First-principles data

Task: estimate the r2SCAN result for NiRhSn2 (space group Pnnm).
Answer: mean Bader basin volume (Ni) 14.3 Å³, mean Bader basin volume (Rh) 19.3 Å³ and mean Bader basin volume (Sn) 19.6 Å³

Task: estimate the r2SCAN result for La3Au4Si4 (space group Immm, orthorhombic).
Answer: mean Bader basin volume (La) 21.2 Å³, mean Bader basin volume (Au) 23.1 Å³ and mean Bader basin volume (Si) 19.4 Å³

Q: What does r2SCAN give for CaMg14ZnO16 (space group P4/mmm, tetragonal)?
A: The mean Bader basin volume (Ca) is 9.6 Å³, the mean Bader basin volume (Mg) is 4.6 Å³, the mean Bader basin volume (Zn) is 8.6 Å³ and the mean Bader basin volume (O) is 14.2 Å³.

Task: estimate the r2SCAN result for Mg14CrCu (space group P-6m2, hexagonal).
Answer: mean Bader basin volume (Mg) 12.3 Å³, mean Bader basin volume (Cr) 58.6 Å³ and mean Bader basin volume (Cu) 41.4 Å³

Q: What does r2SCAN+rVV10 give for CsCa2Br5 (space group Immm, orthorhombic)?
A: The mean Bader basin volume (Cs) is 37.7 Å³, the mean Bader basin volume (Ca) is 13.9 Å³ and the mean Bader basin volume (Br) is 38.1 Å³.

Task: estimate the r2SCAN result for calcium selenite (space group Pnma, orthorhombic).
Answer: mean Bader basin volume (Ca) 12.1 Å³, mean Bader basin volume (Se) 14.2 Å³ and mean Bader basin volume (O) 15.2 Å³

Q: What does r2SCAN+rVV10 give for YAg3Cl6 (space group R-3)?
A: The mean Bader basin volume (Ag) is 19.7 Å³, the mean Bader basin volume (Y) is 13.8 Å³ and the mean Bader basin volume (Cl) is 28.7 Å³.

Q: What does r2SCAN give for Gd2YNi3Al3 (space group Amm2, orthorhombic)?
A: The mean Bader basin volume (Gd) is 17.8 Å³, the mean Bader basin volume (Y) is 15.5 Å³, the mean Bader basin volume (Ni) is 23.0 Å³ and the mean Bader basin volume (Al) is 14.5 Å³.

Q: What does r2SCAN give for Hf2Au6In (space group C2/m, monoclinic)?
A: The mean Bader basin volume (Hf) is 13.1 Å³, the mean Bader basin volume (Au) is 20.9 Å³ and the mean Bader basin volume (In) is 15.7 Å³.

Task: estimate the r2SCAN result for Sc5AuGa2 (space group I4/mcm, tetragonal).
Answer: mean Bader basin volume (Sc) 13.6 Å³, mean Bader basin volume (Au) 41.7 Å³ and mean Bader basin volume (Ga) 28.7 Å³

Task: estimate the r2SCAN+rVV10 result for TlLaSiS4 (space group P21, monoclinic).
Answer: mean Bader basin volume (Tl) 30.5 Å³, mean Bader basin volume (La) 20.9 Å³, mean Bader basin volume (Si) 5.4 Å³ and mean Bader basin volume (S) 30.2 Å³

Q: What does r2SCAN give for Nb2NiGe (space group P21/m, monoclinic)?
A: The mean Bader basin volume (Nb) is 15.0 Å³, the mean Bader basin volume (Ni) is 14.7 Å³ and the mean Bader basin volume (Ge) is 17.5 Å³.

Q: What does r2SCAN give for ordered In0.25Ga0.625Al0.125 (space group P-1, triclinic)?
A: The mean Bader basin volume (In) is 23.4 Å³, the mean Bader basin volume (Ga) is 20.8 Å³ and the mean Bader basin volume (Al) is 13.4 Å³.

Task: estimate the r2SCAN+U+rVV10 result for Rb2FeCl4 (space group I4/mmm, tetragonal).
Answer: mean Bader basin volume (Rb) 27.8 Å³, mean Bader basin volume (Fe) 10.8 Å³ and mean Bader basin volume (Cl) 31.4 Å³

Task: estimate the r2SCAN result for La3NiIr2Zn3 (space group P-62m).
Answer: mean Bader basin volume (La) 20.8 Å³, mean Bader basin volume (Ni) 17.8 Å³, mean Bader basin volume (Ir) 26.2 Å³ and mean Bader basin volume (Zn) 17.2 Å³

Task: estimate the r2SCAN result for CoTi2S4 (space group Fd-3m, cubic).
Answer: mean Bader basin volume (Co) 12.8 Å³, mean Bader basin volume (Ti) 9.5 Å³ and mean Bader basin volume (S) 23.7 Å³

Task: estimate the r2SCAN result for SrCu2GeS4 (space group C2, monoclinic).
Answer: mean Bader basin volume (Sr) 19.3 Å³, mean Bader basin volume (Cu) 15.6 Å³, mean Bader basin volume (Ge) 12.4 Å³ and mean Bader basin volume (S) 26.6 Å³

Q: What does r2SCAN+rVV10 give for BiSb3 (space group Pmm2, orthorhombic)?
A: The mean Bader basin volume (Bi) is 31.2 Å³ and the mean Bader basin volume (Sb) is 32.1 Å³.

Task: estimate the r2SCAN result for La4PdZn (space group P4/mcc).
Answer: mean Bader basin volume (La) 31.3 Å³, mean Bader basin volume (Pd) 28.4 Å³ and mean Bader basin volume (Zn) 28.2 Å³

Task: estimate the r2SCAN result for ZnGa4Al7 (space group P-3m1, trigonal).
Answer: mean Bader basin volume (Zn) 16.8 Å³, mean Bader basin volume (Ga) 18.4 Å³ and mean Bader basin volume (Al) 14.8 Å³

Task: estimate the r2SCAN+rVV10 result for Pt(SO4)2 (space group P21/c).
Answer: mean Bader basin volume (Pt) 12.9 Å³, mean Bader basin volume (S) 3.7 Å³ and mean Bader basin volume (O) 14.9 Å³

Task: estimate the r2SCAN+rVV10 result for C18H24CuN6O6 (space group P-1, triclinic).
Answer: mean Bader basin volume (N) 14.4 Å³, mean Bader basin volume (H) 4.8 Å³, mean Bader basin volume (Cu) 12.2 Å³, mean Bader basin volume (C) 8.8 Å³ and mean Bader basin volume (O) 17.8 Å³

Task: estimate the r2SCAN result for Pd6BiSb (space group Pmma).
Answer: mean Bader basin volume (Pd) 16.2 Å³, mean Bader basin volume (Bi) 18.8 Å³ and mean Bader basin volume (Sb) 17.9 Å³

Task: estimate the r2SCAN result for CsMnH3 (space group P63/mmc, hexagonal).
Answer: mean Bader basin volume (Cs) 39.7 Å³, mean Bader basin volume (Mn) 13.0 Å³ and mean Bader basin volume (H) 12.7 Å³